Computed values

When S on N's site next to a vacancy of B in BN (space group F-43m) (charge +1, spin 1/2, about Cs symmetry, nucleus: B with 4 N at 1.53 to 1.56 Å, 1.53 Å from the atom with the most spin, mean of 2 alike) is calculated with HSE (remark: may be spin-contaminated; in a test radical the isotropic part was over 25% off the all-electron value), the A(¹¹B) principal value (smallest in magnitude) is -13.4 MHz, the ¹¹B principal hyperfine component A<sub>2</sub> (intermediate in magnitude) is -19.1 MHz, the boron-11 HFC principal value (largest in magnitude) is -21.0 MHz and the core contribution to A<sub>iso</sub>(¹¹B) is 1.88 MHz.